When silicon-site mercury (Hg_Si) in beta-silicon nitride (charge 0, spin 1, about Cs symmetry, nucleus: Hg with 4 N at 2.04 to 2.16 Å, part of the defect, 2.16 Å from the atom with the most spin) is calculated with HSE06 (remark: the isotropic part lacks core polarization), the ¹⁹⁹Hg isotropic hyperfine parameter a is -521 MHz and the anisotropic ¹⁹⁹Hg hyperfine constant b (A∥ = a + 2b) is 46.5 MHz. We ran r2SCAN+rVV10 on r2SCAN geometries on the recoil ejection of O from the surface of bare rutile TiO2(110) (kick along the outward normal to the O atom, which has 3 O-Ti bonds to the surface and lies 1.11 Å below the highest atom, 1.15 nm² cell at 0 K) (remark: not checked against measurements) and found that its vertical dissociation energy for removing a neutral oxygen atom at fixed geometry is 9.10 eV. When Cr on Al's site in wurtzite AlN (space group P63mc) (charge +2, spin 1/2, about Cs symmetry, nucleus: Al with 4 N at 1.86 to 1.99 Å, 3.11 Å from the atom with the most spin, mean of 4 alike) is calculated with r2SCAN on HSE06 geometries, the ²⁷Al quadrupolar coupling constant is 9.22 MHz and the ∫(ρ↑ − ρ↓) dV over the atom's Voronoi cell is 0.005 electrons. We ran r2SCAN-D4//ωB97X-D3(BJ) (ωB97X-V for some structures) on the reactant-side complex (gas-phase oxidative addition, Ru(C₆H₆) + HBr → RuH(C₆H₆)Br) (2S+1 = 3) (remark: not checked against measurements) and found that its relative enthalpy at 298 K (vs. separated reactants) is -69.8 kJ mol⁻¹. We ran r2SCAN+rVV10 on zinc blende Zn₀.₆₇Mg₀.₃₃O doped with Al on 8.33% of cation sites, charge-compensated by cation vacancies on 4.17% of cation sites (relaxed lattice parameters and positions (zero stress), one Zn₂₆Mg₁₆Al₄O₄₈ SQS, no configurational averaging) (remark: not checked against measurements) and found that its energy relative to the wurtzite phase is 36.6 meV per formula unit. We ran r2SCAN on V diffusion along the Σ7 (21-30)[0001] symmetric tilt grain boundary in hcp Ru (remark: this method missed its lab check) and found that its energy change on segregation from the lowest-energy site in bulk Ru (negative if energetically favourable) is -0.48 eV. We ran PBEsol ΔSCF on r2SCAN+rVV10 geometries on an N atom (bonded to 2 C and Hf, and to Zn of the surface) of intact adsorbed HfCp(NMe2)3 on hydroxylated w-ZnO(0001) with a bridging OH coverage of 5.6 nm⁻² (surface coverage 0.92 nm⁻²) (remark: its lab check passed, but had no case like this; the slab has an unscreened polarization field; partly dissociated, with a bond stretched by over 18%; the slab's own field lowers the top's lines by roughly 0.2 eV against the substrate's; a bond of the surface opens) and found that its binding energy E_b of the nitrogen 1s level with respect to the vacuum level of the surface without adsorbates (calibrated to one measured line) is 401.24 eV. We ran HSE06 on Hf on Al's site next to a vacancy of O in alpha-Al2O3 (space group R-3c) (charge -1, spin 1, about C1 symmetry, nucleus: O with 4 Al at 1.82 to 2.07 Å, 3.05 Å from the atom with the most spin) (remark: the ground state is unsure) and found that its Fermi contact hyperfine coupling a_iso of ¹⁷O is -39.1 MHz, its ¹⁷O anisotropic HFCC A_aniso (A∥ = A_iso + 2A_aniso) is -3.55 MHz, its eQV_zz/h at the ¹⁷O nucleus is 2.57 MHz, its asymmetry parameter η is 0.55, its ∫(ρ↑ − ρ↓) dV over the atom's Voronoi cell is 0.068 electrons and its local s-channel spin population (PAW-sphere projection) is 0.008 electrons. When an In atom (bonded to 5 O; 2.58 Å from the defect) at an O vacancy (charge +2; the missing O was bonded to 2 In and 2 Zn; nearest metals Zn at 2.3 Å, Zn at 2.4 Å, In at 2.5 Å, In at 2.6 Å and Zn at 2.9 Å) in In-Zn-O in the amorphous phase (In:Zn at. ratio 1:3) is calculated with r2SCAN (remark: not checked against measurements; a learned potential made the glass; without the cell's charged background, about 0.2 eV higher per unit of positive charge; with the core hole its sign may differ), the In 1s XPS binding energy shift (initial-state approximation) referenced to the mean of all In sites in the defect-free film is 0.17 eV and the initial-state ΔBE(In 1s) vs. the same atom without the defect is 0.27 eV. We ran transition-state theory on RPBE//r2SCAN+rVV10 on the reaction SiH2Cl2(g) → SiH2Cl* + Cl* (dissociative adsorption; SiH2Cl goes to the Ga adatom and Cl to the Ga rest atom) at an adatom and the nearest rest atom (bare Ga and bare Ga) on clean GaN(0001)-2×2 with Ga adatoms (1.05 nm² cell) (remark: r2SCAN+rVV10 missed its lab check on barriers) and found that its base-10 logarithm of the per-site rate (s⁻¹, per free site) of barrier crossing from the gas at 1 Torr and 700 °C is -1.7, its base-10 logarithm of the per-site rate (s⁻¹, per free site) of barrier crossing from the gas at 1 Torr and 900 °C is -1.1 and its base-10 logarithm of the per-site rate (s⁻¹, per free site) of barrier crossing from the gas at 1 Torr and 1100 °C is -0.7. When a regular Si-O bond near the interface of amorphous Y2O3 on amorphous SiO2 (0.7 Å into the amorphous SiO2 from interface 1, total charge 0, reaction: Si-O + H2 → Si-H + H-O) is calculated with r2SCAN (remark: one path at one site in one model; may include a change elsewhere in the stack; not checked against measurements), the E_IS relative to neutral site + H₂(g) is 0.38 eV, the energy at the top of the minimum-energy path relative to the unreacted neutral site and isolated H₂ is 1.70 eV and the relative energy of the final state (zero: separated neutral site and H₂ gas molecule) is 0.31 eV. We ran LDA + Kubo-Greenwood on PBEsol geometries on randomly located carbon interstitial defects (C_i) in cobalt disilicide (space group Fm3̄m) (12.1 per 100 lattice sites, begun on the site that a DFT search chose, begun with parallel moments, atoms at rest, averaged over directions, two spin channels in parallel) (remark: not checked against measurements; the interstitials may not be on their most stable site; another site could change it twofold or more; many defects may have changed form on relaxing; some light atoms bonded to each other; not fully relaxed) and found that its residual resistivity ρ_0 is 140 μΩ-cm and its concentration-normalised residual resistivity of the defects is 12 μΩ cm per % of sites. When SnO2 (P42/mnm) with I on 2.08% of the O sites (1.1×10²¹ cm⁻³) (periodic array of neutral dopants, at the undoped r2SCAN lattice, site symmetry m, no spin-orbit coupling) is calculated with TASK on r2SCAN geometries (remark: the same calculation in HSE06 missed its lab check; another form is close in energy, and other methods may prefer it), the rigid-band optical mass m*_opt along c of the undoped crystal at matched electron density is 0.366 m_0 and the in-plane (⊥ c) electron optical mass for the rigid-band host at equal carrier concentration is 0.442 m_0. We ran r2SCAN on an O atom (bonded to 1 Ga and 3 Zn; 3.46 Å from the defect) at interstitial H (charge +1; as a hydroxyl; nearest metals Zn at 2.4 Å, Ga at 2.5 Å, Zn at 2.6 Å, Zn at 2.6 Å and Zn at 2.8 Å) in amorphous Ga-Zn oxide (Ga:Zn = 1:5) (remark: not checked against measurements; a learned potential made the glass; includes a lasting rearrangement of the glass; without the cell's charged background, about 0.2 eV higher per unit of positive charge; with the core hole its sign may differ) and found that its O 1s XPS binding energy shift (initial-state approximation) referenced to the mean of all O sites in the defect-free film is 0.09 eV and its initial-state ΔBE(O 1s) vs. the same atom without the defect is 0.05 eV. We ran PBEsol on randomly placed S atoms on Al sites in CuAl2 (space group I4/mcm) (11.9 per 100 lattice sites, or 18% of the Al sites) (remark: the lattice partly rebuilt itself on relaxing) and found that its crystallographic density D_x is 4.42 g cm⁻³ and its volume dilatation referred to a perfect lattice of as many sites (uncertain by no less than 0.5 percentage points) is 3.2 %. We ran HSE06 on La on Zr's site next to Y on Zr's site in ZrSiO4 (space group I41/amd) (in its lowest form at each charge) (remark: the supercell may bias an open shell's anisotropy; not checked against measurements) and found that its defect level E(0/-1) − E_v, hydrostatic strain with ΔV/V₀ = -1.5% is 0.451 eV, its defect level E(0/-1) − E_v, hydrostatic strain with ΔV/V₀ = +1.5% is 0.488 eV, its thermodynamic transition level ε(0/-1) relative to the valence band maximum under -2% biaxial strain in the (001) plane is 0.529 eV, its Fermi level above E_V at which the stable charge state changes between 0 and -1, for the lowest-energy defect orientation at -1% strain under uniaxial stress along [100] is 0.460 eV and its Fermi level above E_V at which the stable charge state changes between 0 and -1, for the lowest-energy defect orientation at +1% strain under uniaxial stress along [100] is 0.454 eV.